DFT results

Compound	Symmetry	System	Functional	Remark	Result	measured
Ag2MoBr6	R-3, No. 148	-0.5% uniaxial deformation along [11-20]	DFT-HSE06	-	magnetization M 0.22 μ_B/atom	-
Mn7Pd9	I4/mmm	-	DFT-PBEsol	-	E_form -0.24 eV atom⁻¹	-
C6H11NO2	P-1, No. 2	+1.5% uniaxial deformation along [010]	HSE06+D3(BJ)	doubtful: a label or description may not fit the structure that was computed	theoretical energy gap 6.58 eV	-
ordered Sn0.5Ge0.5Se0.125S0.125Te0.75	P-1, No. 2	(001) in-plane biaxial strain of +2.4%	PBE0	-	theoretical minimum direct band gap 0.965 eV	-
NaBrF2	R-3m, No. 166	external pressure of 10 GPa	DFT (LDA)	-	theoretical minimum direct band gap 0.514 eV	-
NaBaVF6	P312	+0.5% biaxial strain in the (0001) plane	r2SCAN+SOC	-	largest single-site spin moment (m_max) 1.853 Bohr magnetons; maximum magnitude of the site-projected orbital moment 0.026 Bohr magnetons	-
B20 MnGe	-	+3% uniaxial deformation along [001]	AM05	-	magnetization M 0.97 μ_B/atom	unstrained MnGe (B20, P213): saturation moment per atom = 0.95 μB (in a saturating field, 5 K, approximate; field-induced technical saturation above about 13 T, helimagnet, magnetization curves)
POCl3	Pmn21, No. 31	external pressure of 1.5 GPa	MACE-MPA-0+D3(BJ) (machine-learned potential)	doubtful: it relaxed to a cell whose proportions differ from the given one's by over 8%	mean atomic volume 24.9 Å3/atom	-
Mn6ZnSnN2	P4/mmm, No. 123	-	DFT-HSE06	-	magnetization M 2.21 μ_B/atom	-
La18Ir3CoNi2	P-1	-	DFT-r2SCAN	-	mean atomic volume 34.6 Å3/atom	-
GdRhGa	Cmcm, No. 63	-	DFT-PBEsol	-	density of states within about 0.2 eV of the Fermi energy 0.600 states/eV per atom; spin polarization near EF 5.39 %; largest single-site spin moment (m_max) 6.851 Bohr magnetons; total-energy difference E − E_P-62m 24.88 meV atom⁻¹	-
CaWO3	Imma, No. 74	-	SevenNet-0 (machine-learned potential)	-	GH 30.95 GPa; modulus of elasticity (Hill average) 86.85 GPa; ω_max(Γ) of the simulation cell 643.5 cm⁻¹; Voigt-Reuss-Hill Poisson ratio ν_VRH 0.403; aggregate compressional wave velocity VP 5.212 km s⁻¹; polycrystalline transverse sound velocity 2.099 km s⁻¹	-
SnWS2Se2	P-3m1, No. 164	-	rev-vdW-DF2	-	theoretical energy gap 0.00 eV	-
MnFe8Co3Pd4	P4mm, No. 99	-	DFT-HSE06	doubtful	mean atomic volume 13.4 Å3/atom	-
Au2ZnGeS4	Pmn21, No. 31	-	CAM-B3LYP	-	theoretical minimum direct band gap 4.730 eV	-
MnPd	P4/mmm, No. 123	(001) in-plane biaxial strain of +3%	DFT-HSE06	not the ground state	theoretical energy gap 0.00 eV	-
Cd3MgZn2Se5Te	Cm, No. 8	-	PET-OMAD-S (machine-learned potential)	-	mean atomic volume 26.8 Å3/atom	-
Li2BaSiO4	I-42m	on the lattice of Li2BaGeO4	DFT-HSE06	-	CBM effective mass 0.49 m0	-
Rh8FeCo	Cmmm, No. 65	-	DFT-r2SCAN	-	mean atomic volume 13.4 Å3/atom	-
ordered TlAlSe1.5S0.5	Pm, No. 6	-	DFT-r2SCAN	-	hole effective mass (harmonic mean over directions) 1.032 m0; median of the energy distribution of optical transitions 5.527 eV	-
ordered Mg0.25Hg0.75S0.5Se0.5	R3m, No. 160	(0001) in-plane biaxial strain of -1%	DFT-r2SCAN	-	reflectance (589 nm) 24.64 %; real part of the complex refractive index at 589 nm 2.864; absorption index k at 589 nm 0.522; real part of the complex refractive index at 193 nm 2.374; absorption index k at 193 nm 1.586	-
Ti5Ta	P-62m	-	SevenNet-0 (machine-learned potential)	-	mean atomic volume 17.6 Å3/atom	-
K2HgSiTe4	I-42m, No. 121	-	PET-MAD-S 1.6 (machine-learned potential)	-	E_form -0.69 eV atom⁻¹	-
Mn2ZrCSi	Cmcm, No. 63	(100)-layered antiferromagnetic order	DFT-r2SCAN	-	mean atomic volume 12.9 Å3/atom	-
Ca2YRuO6	C2/m, No. 12	-	DFT-r2SCAN	not the ground state	mean atomic volume 13.0 Å3/atom	-
PbSn2S3	P-3m1, No. 164	-1.5% uniaxial deformation along [1-100]	DFT-r2SCAN	-	unit cell dimension a 4.106 Å; length of lattice vector c 10.22 Å; mass per unit volume 5.963 g/cm³; mean distance to the closest neighbouring atom 2.908 Å; shortest S nearest-neighbour distance 2.894 Å; largest S–ligand distance in the first coordination shell 2.976 Å	-
Pd2Ge	I4/mmm, No. 139	-	DFT-r2SCAN	-	bulk modulus 153 GPa	-
NaBeAs	P63/mmc, No. 194	-	DFT-PBEsol	-	lowest Γ-point phonon frequency excluding acoustic modes (imaginary reported as negative) 67.01 cm⁻¹; average high-frequency dielectric constant 8.366; mean long-wavelength refractive index 2.892	-
H4Pb2CuO4Br2	P4mm	on the lattice of H4Pb2CuO4Cl2	TASK	-	magnetization M 0.08 μ_B/atom	-
ε-Ni3N	-	-	DFT (LDA)	-	E_form -0.18 eV atom⁻¹	-
SrNiGa3	I4mm, No. 107	-	PET-OMat-S (machine-learned potential)	-	bulk modulus 61 GPa	-
Pt2Ge3	P63/mmc, No. 194	-	r2SCAN-L	-	E_form -0.29 eV atom⁻¹	-